Simulation summary

According to LAK on r²SCAN geometries, an O atom (bonded to 3 In and 1 Ga at 1.97 to 2.27 Å) in amorphous In-Ga mixed oxide with a molar In-to-Ga ratio of 2:1 (defect-free, quenched sample 7) (remark: such values missed their lab check; a learned potential made the glass) has a quadrupole coupling C_Q of ¹⁷O of 3.12 MHz. At the DFT (r2SCAN) level, an O atom (bonded to 3 Ga; 2.35 Å from the defect) at interstitial H (charge -1; as H on metal; nearest metals Ga at 1.6 Å, Ga at 2.3 Å, Ga at 2.6 Å, Ga at 3.0 Å and Ga at 3.2 Å) in amorphous Ga-Zn mixed oxide with a molar Ga-to-Zn ratio of 5:1 (remark: such values missed their lab check; a learned potential made the glass; usually not the lowest form at this charge) shows a quadrupole coupling C_Q of ¹⁷O of 5.51 MHz and a field-gradient asymmetry η of 0.31. At the LAK on r²SCAN geometries level, an O atom (bonded to 4 In; 3.35 Å from the defect) at an O vacancy with one H 3.8 Å away (charge -1; as H on metal; the missing O was bonded to 3 In; the metals nearest to the vacant site are In at 1.8 Å, In at 1.9 Å, In at 2.2 Å, In at 3.5 Å and In at 3.5 Å) in In2O3 with an amorphous structure (remark: such values missed their lab check; a learned potential made the glass; it may ionize in a larger cell; metals trap two of the electrons, and in HSE06 such forms are almost never as stable as charge +1) shows a quadrupole coupling C_Q of ¹⁷O of 2.03 MHz. According to LAK on r²SCAN geometries, an O atom (bonded to 1 Ga and 3 Zn at 1.85 to 2.15 Å) in amorphous In-Ga-Zn oxide (In:Ga:Zn = 1:1:2) (defect-free, quenched sample 8) (remark: such values missed their lab check; a learned potential made the glass) has a quadrupole coupling C_Q of ¹⁷O of 2.55 MHz. According to LAK on r²SCAN geometries, an O atom (bonded to 2 In and 2 Zn; 2.77 Å from the defect) at an O vacancy (charge +2; the missing O was bonded to 1 In and 4 Zn; nearest metals Zn at 2.0 Å, Zn at 2.1 Å, Zn at 2.3 Å, In at 2.4 Å and Zn at 3.0 Å) in amorphous In-Zn oxide (In:Zn = 1:3) (remark: such values missed their lab check; a learned potential made the glass; includes a lasting rearrangement of the glass) has a quadrupole coupling C_Q of ¹⁷O of 2.69 MHz. At the DFT (r2SCAN) level, an O atom (bonded to 4 In; 2.99 Å from the defect) at interstitial H (charge +1; as a hydroxyl; nearest metals In at 2.4 Å, In at 2.6 Å, Ga at 2.8 Å, In at 2.8 Å and In at 3.0 Å) in amorphous In-Ga mixed oxide with a molar In-to-Ga ratio of 3:1 (remark: such values missed their lab check; a learned potential made the glass; includes a lasting rearrangement of the glass) shows a quadrupole coupling C_Q of ¹⁷O of 1.89 MHz and a field-gradient asymmetry η of 0.34. At the LAK on r²SCAN geometries level, an O atom (bonded to 3 Ga; 2.94 Å from the defect) at interstitial H (charge -1; as H on metal; nearest metals Ga at 1.6 Å, In at 2.1 Å, Ga at 3.0 Å, Ga at 3.0 Å and Ga at 3.3 Å) in amorphous In-Ga mixed oxide with a molar In-to-Ga ratio of 1:5 (remark: such values missed their lab check; a learned potential made the glass; usually not the lowest form at this charge) shows a quadrupole coupling C_Q of ¹⁷O of 4.76 MHz. According to LAK on r²SCAN geometries, an O atom (bonded to 2 In and 2 Ga; 2.50 Å from the defect) at an O vacancy with one H 2.1 Å away (charge -1; as H on metal; the missing O was bonded to 1 In and 3 Zn; the metals nearest to the vacant site are Zn at 1.6 Å, Zn at 1.9 Å, In at 2.0 Å, Zn at 2.7 Å and Zn at 3.3 Å) in amorphous phase of In-Ga-Zn-O with 3:1:1 cation stoichiometry (remark: such values missed their lab check; a learned potential made the glass; it may ionize in a larger cell; metals trap two of the electrons, and in HSE06 such forms are almost never as stable as charge +1) has a quadrupole coupling C_Q of ¹⁷O of 2.11 MHz. At the LAK on r²SCAN geometries level, an O atom (bonded to 3 In and 1 Zn; 3.14 Å from the defect) at interstitial H (charge -1; as a hydroxyl; nearest metals Ga at 2.4 Å, Ga at 2.5 Å, In at 2.6 Å, In at 2.9 Å and Ga at 3.3 Å) in amorphous In-Ga-Zn oxide (In:Ga:Zn = 3:2:1) (remark: such values missed their lab check; a learned potential made the glass; metals trap two of the electrons, and in HSE06 such forms are almost never as stable as charge +1) shows a quadrupole coupling C_Q of ¹⁷O of -2.13 MHz. At the HSE06 on r²SCAN geometries level, an O atom (bonded to 3 In and 1 Zn; 3.60 Å from the defect) at interstitial H (charge -1; as H on metal; nearest metals Zn at 1.7 Å, In at 1.9 Å, Zn at 2.8 Å, Zn at 3.0 Å and Zn at 3.4 Å) in amorphous In-Zn mixed oxide with a molar In-to-Zn ratio of 2:1 (remark: such values missed their lab check; a learned potential made the glass; usually not the lowest form at this charge; includes a lasting rearrangement of the glass) shows a quadrupole coupling C_Q of ¹⁷O of 3.21 MHz. At the HSE06 on r²SCAN geometries level, an O atom (bonded to 4 In; 3.54 Å from the defect) at interstitial H (charge +1; as a hydroxyl; nearest metals Zn at 2.5 Å, In at 2.8 Å, In at 2.9 Å, In at 3.0 Å and In at 3.0 Å) in amorphous phase of In-Ga-Zn-O with 10:1:1 cation stoichiometry (remark: such values missed their lab check; a learned potential made the glass; the structure isn't a minimum in HSE06; includes a lasting rearrangement of the glass) shows a quadrupole coupling C_Q of ¹⁷O of 0.67 MHz. At the LAK on r²SCAN geometries level, an O atom (bonded to 3 In and 1 Zn; 2.94 Å from the defect) at interstitial H (charge -1; as H on metal; nearest metals In at 1.8 Å, Zn at 2.4 Å, Zn at 2.5 Å, In at 2.8 Å and Zn at 3.0 Å) in amorphous phase of In-Ga-Zn-O with 2:1:3 cation stoichiometry (remark: such values missed their lab check; a learned potential made the glass; usually not the lowest form at this charge) shows a quadrupole coupling C_Q of ¹⁷O of 3.09 MHz.